Ti<sub>2</sub>CoZn (P4/mmm)
functional: DFT (PBEsol)
N(E) within ~0.2 eV of E<sub>F</sub>: 0.915 states/eV per atom
mean Fermi speed: 2.588 10⁵ m/s

ZrSn<sub>2</sub>S<sub>6</sub> (P-31m), iodine substituting for sulfur (I<sub>S</sub>), 1 in 18
functional: MACE-MPA-0+D3(BJ) (machine-learned potential)
ΔE<sub>sub</sub>: -0.17 eV